Computed values

Within scalar-relativistic MP2, an isolated neutral Ga–Au atom pair (energies in the center-of-mass system, collision at zero impact parameter, lowest state found) (remark: not checked against measurements) is found to have a minimum approach distance at an energy of 1 eV of 1.794 Å, a minimum approach distance at an energy of 3 eV of 1.726 Å, a minimum approach distance at an energy of 10 eV of 1.583 Å, a minimum approach distance at an energy of 30 eV of 1.391 Å, a minimum approach distance at an energy of 100 eV of 1.146 Å and a minimum approach distance at an energy of 300 eV of 0.909 Å.